With HSE06+D3(BJ), we obtain for TaMo4Se10 (space group #1) (remark: doubtful: it includes the strain energy of another functional's geometry) a formation energy of -0.77 eV per atom.